Mn5Si3-type pentatitanium trisilicide, platinum substitutional on titanium (PtTi) (15-fold site), 1 in 20 by hybrid DFT (HSE06) => density of states within about 0.4 eV of the Fermi energy 0.457 states/eV per atom
cubic V3P (Pm-3n) by BLYP (remark: doubtful: the average over energy may be far from the value at the Fermi level itself, and can even change the other way) => density of states within about 0.4 eV of the Fermi energy 0.849 states/eV per atom
tetragonal MoFePt14 (P4/mmm) by HISS => density of states within about 0.4 eV of the Fermi energy 0.488 states/eV per atom, spin polarization around the Fermi energy -25.97 %, highest spin magnetic moment among all atomic sites 3.877 Bohr magnetons
monoclinic Zr8C3N2 (C2/m), neutral carbon interstitial (C_i), 26-atom cell by DFT (r2SCAN) => density of states within about 0.4 eV of the Fermi energy 0.326 states/eV per atom
orthorhombic Hf2TaNbO8 (Cmm2), neutral missing oxygen atom (VO) (site 3 of 4), 24-atom cell by HSE12 (remark: doubtful: the average over energy may be far from the value at the Fermi level itself, and can even change the other way) => density of states within about 0.4 eV of the Fermi energy 0.126 states/eV per atom
Ti4ZnN3 (P63/mmc) by DFT (LDA) => density of states within about 0.4 eV of the Fermi energy 0.490 states/eV per atom
Y2Ru2BSi2 (C2/m) by DFT (r2SCAN) => density of states within about 0.4 eV of the Fermi energy 0.391 states/eV per atom
tetragonal YCu4P2 (P42/mnm), neutral antisite copper on the yttrium sublattice (CuY), 28-atom cell by DFT (LDA) => density of states within about 0.4 eV of the Fermi energy 0.252 states/eV per atom
rhombohedral Ti2V3W (R-3m) by r2SCAN+SOC => density of states within about 0.4 eV of the Fermi energy 1.636 states/eV per atom
orthorhombic Nb2WMo3 (Cmmm) by vdW-DF3-opt2 => density of states within about 0.4 eV of the Fermi energy 0.560 states/eV per atom
Heusler ZrAu2In (Fm-3m), neutral In vacancy, 32-atom cell by DFT-PBEsol => density of states within about 0.4 eV of the Fermi energy 0.353 states/eV per atom
cubic Sr4SbTe3 (Pm-3m), neutral missing tellurium atom (VTe), 32-atom cell by WC => density of states within about 0.4 eV of the Fermi energy 0.404 states/eV per atom
tetragonal Sc2TiN3 (I4/mmm) by rev-vdW-DF2 => density of states within about 0.4 eV of the Fermi energy 0.239 states/eV per atom
tetragonal YAlSn2 (P4/mmm), neutral antisite yttrium on the tin sublattice (YSn), 32-atom cell by hybrid DFT (HSE06) => density of states within about 0.4 eV of the Fermi energy 0.429 states/eV per atom
monoclinic ZrTiTe4 (P2/m) by DFT (LDA) => density of states within about 0.4 eV of the Fermi energy 0.485 states/eV per atom
tetragonal WMo3N2 (P-4m2), neutral nitrogen interstitial (N_i), 24-atom cell by DFT-PBEsol => density of states within about 0.4 eV of the Fermi energy 0.513 states/eV per atom
orthorhombic Nb8Al (Fmmm) by HSE12s => density of states within about 0.4 eV of the Fermi energy 0.878 states/eV per atom
TiMoSe4, arsenic substitutional on selenium (AsSe) (next to 1 Mo and 2 Ti) in a sheet, 4.17% As by DFT (r2SCAN) => density of states within about 0.4 eV of the Fermi energy 0.498 states/eV per atom
FeRh2Se4 (P-1), Au substituting for Fe, 1 in 4 by DFT-PBEsol (remark: doubtful: the moment doesn't fit the electron count, so bands are partly filled on this k-mesh) => density of states within about 0.4 eV of the Fermi energy 0.612 states/eV per atom, spin polarization around the Fermi energy -0.58 %, net μ_spin per cell 1.315 Bohr magnetons, highest spin magnetic moment among all atomic sites 2.428 Bohr magnetons
monoclinic Y2Co2Ga (C2/m), mercury substitutional on gallium (HgGa), 1 in 6 by DFT-PBEsol => density of states within about 0.4 eV of the Fermi energy 1.034 states/eV per atom, spin polarization around the Fermi energy -9.45 %, highest spin magnetic moment among all atomic sites 0.383 Bohr magnetons
PtPd3Ni4 (C2/m), Au substituting for Pd (next to 8 Ni and 4 Pd), 1 in 12 by DFT (r2SCAN) (remark: doubtful: the cells may be in different spin or electronic states, so their differences needn't come from the stated change) => density of states within about 0.4 eV of the Fermi energy 0.954 states/eV per atom, spin polarization around the Fermi energy -65.82 %
triclinic Ta2Nb4As3P3 (P1) by DFT-PBEsol (remark: doubtful: it relaxed to a cell whose proportions differ from the given one's by over 8%) => density of states within about 0.4 eV of the Fermi energy 0.234 states/eV per atom
trigonal W3Mo3Cr2N8 (P3m1), antimony substitutional on molybdenum (SbMo) (site 3 of 3), 16.7% Sb by optB86b-vdW => density of states within about 0.4 eV of the Fermi energy 0.481 states/eV per atom
cubic TbAgCu4 (F-43m) by vdW-DF2 => density of states within about 0.4 eV of the Fermi energy 1.107 states/eV per atom, spin polarization around the Fermi energy -59.34 %, highest spin magnetic moment among all atomic sites 5.685 Bohr magnetons